{"formula": "a-In-Ga-O (cation ratio In:Ga = 1:2)", "case": "12 non-hydroxyl O atoms (those within 4 Å of the defect) at interstitial H (charge +1; as a hydroxyl; nearest metals Ga at 2.5 Å, In at 2.6 Å, Ga at 2.7 Å, Ga at 2.8 Å and In at 3.2 Å)", "xc": "r2SCAN", "remark": "not checked against measurements; a learned potential made the glass; without the cell's charged background, about 0.2 eV higher per unit of positive charge", "mean initial-state chemical shift in O 1s binding energy with respect to the same sites in the defect-free host [eV]": 0.15}
{"formula": "amorphous oxide with a metal composition of In:Ga:Zn = 2:3:1", "case": "12 non-hydroxyl O atoms (those within 4 Å of the defect) at interstitial H (charge +1; as a hydroxyl; nearest metals Ga at 2.4 Å, Ga at 2.5 Å, Ga at 2.9 Å, Ga at 2.9 Å and In at 3.4 Å)", "xc": "r2SCAN", "remark": "not checked against measurements; a learned potential made the glass; without the cell's charged background, about 0.2 eV higher per unit of positive charge", "mean initial-state chemical shift in O 1s binding energy with respect to the same sites in the defect-free host [eV]": 0.11}
{"formula": "a-Ga-Zn-O (cation ratio Ga:Zn = 1:2)", "case": "10 O atoms (those within 4 Å of the defect) at an O vacancy (charge +2; the missing O was bonded to 1 Ga and 2 Zn; nearest metals Zn at 2.0 Å, Ga at 2.0 Å, Zn at 2.2 Å, Ga at 3.2 Å and Zn at 3.2 Å)", "xc": "r2SCAN", "remark": "not checked against measurements; a learned potential made the glass; includes a lasting rearrangement of the glass; without the cell's charged background, about 0.2 eV higher per unit of positive charge", "mean initial-state chemical shift in O 1s binding energy with respect to the same sites in the defect-free host [eV]": 0.15}
{"formula": "a-In-Ga-O (cation ratio In:Ga = 3:1)", "case": "12 O atoms (those within 4 Å of the defect) at an O vacancy (charge +2; the missing O was bonded to 2 In and 1 Ga; nearest metals In at 2.3 Å, Ga at 2.3 Å, In at 2.4 Å, Ga at 3.2 Å and In at 3.4 Å)", "xc": "r2SCAN", "remark": "not checked against measurements; a learned potential made the glass; includes a lasting rearrangement of the glass; without the cell's charged background, about 0.2 eV higher per unit of positive charge", "mean initial-state chemical shift in O 1s binding energy with respect to the same sites in the defect-free host [eV]": 0.26}